We ran DFT (r2SCAN) on Nb3CeO9 [C2/m] and found that its calculated least direct gap is 0.12 eV.